Task: estimate the PBEsol+D3(BJ) result for the (010) surface of SrMgH4 [Cmc21] (19.9 Å film).
Answer: E$_{vac}$ − E$_{VBM}$ 4.71 eV

Task: estimate the HISS result for the BaCuCrAs2 (100) surface [#119] (film 4.1 angstroms in thickness).
Answer: E$_{vac}$ − E$_{VBM}$ 4.85 eV

Task: estimate the hybrid DFT (HSE06) result for the (100) surface of CoVO4 [C2/m] (5.5 Å film).
Answer: E$_{vac}$ − E$_{VBM}$ 9.23 eV

Task: estimate the rVV10 result for a 2D sheet of monoclinic Pt$_{2}$S$_{3}$Se [P2/m, no. 10] (1 layer).
Answer: E$_{vac}$ − E$_{VBM}$ 6.24 eV

Task: estimate the r2SCAN+D3(BJ) result for a 2D sheet of monoclinic ZrSnS$_{2}$Se$_{2}$ [C2/m, no. 12] (3 layers).
Answer: E$_{vac}$ − E$_{VBM}$ 6.48 eV

Q: What does DFT (r2SCAN) give for the (010) face of monoclinic YCuSTe [P2$_{1}$/c, no. 14] (11.0 Å film)?
A: The E$_{vac}$ − E$_{VBM}$ is 5.29 eV.

Task: estimate the DFT (r2SCAN) result for a thin film exposing the (010) face of Tl$_{4}$InI$_{5}$ (about 10 Å thick, with Ag for the outermost In).
Answer: E$_{vac}$ − E$_{VBM}$ 5.20 eV

Task: estimate the DFT (r2SCAN) result for the (11$\bar{2}$0) face of trigonal CaGeSeO$_{6}$ [P312, no. 149] (9.8 Å film).
Answer: E$_{vac}$ − E$_{VBM}$ 7.51 eV

Q: What does DFT (PBEsol) give for the (11$\bar{2}$0) face of trigonal HgZn$_{3}$Se$_{4}$ [P3m1, no. 156] (8.1 Å film)?
A: The E$_{vac}$ − E$_{VBM}$ is 5.69 eV.

Task: estimate the DFT (PBEsol) result for the (110) face of tetragonal CdSn$_{4}$Te$_{5}$ [I4, no. 79] (20.9 Å film).
Answer: E$_{vac}$ − E$_{VBM}$ 4.29 eV

Q: What does DFT (PBEsol) give for the (100) face of tetragonal HgTlCl [P4/nmm, no. 129] (10.9 Å film)?
A: The E$_{vac}$ − E$_{VBM}$ is 4.81 eV.

Q: What does TM give for the (100) face of orthorhombic HgZnSeTe [Pmn2$_{1}$, no. 31] (4.3 Å film)?
A: The E$_{vac}$ − E$_{VBM}$ is 5.47 eV.

Task: estimate the DFT (PBEsol) result for the (11$\bar{2}$0) face of hexagonal Ca$_{2}$Cu$_{2}$AsSb [P$\bar{6}$m2, no. 187] (4.3 Å film).
Answer: E$_{vac}$ − E$_{VBM}$ 4.00 eV

Q: What does r2SCAN+rVV10 give for the (110) surface of CaV3O8 [C2/m] (4.7 Å film)?
A: The E$_{vac}$ − E$_{VBM}$ is 6.39 eV.

Q: What does DFT (r2SCAN) give for the (010) face of orthorhombic HgZn$_{3}$STe$_{3}$ [Amm2, no. 38] (8.5 Å film)?
A: The E$_{vac}$ − E$_{VBM}$ is 5.40 eV.

Task: estimate the HISS result for the (11$\bar{2}$0) face of trigonal MgBeZn$_{2}$Te$_{4}$ [P3m1, no. 156] (10.6 Å film).
Answer: E$_{vac}$ − E$_{VBM}$ 6.09 eV